ZrTi3Nb2N6 (space group P4/mmm) (+3% uniaxial strain along [100]) was studied in r2SCAN meta-GGA, where its volume equals 11 Å³/atom.